First-principles data

| formula | system | theory | V-I distance (center to ligand) [Å] | smallest I-V-I angle [degrees] | largest I-V-I angle [degrees] |
|---|---|---|---|---|---|
| gaseous VI4⁻ | triplet, anion of: vanadium tetraiodide | ωB97X-D3(BJ) | 2.559 | 109 | 110 |